Simulation summary

SrPdAuGa₂ (space group I4̄m2) by r²SCAN → ρλ figure of merit along the worst transport axis 17.1 ×10⁻¹⁶ Ω m²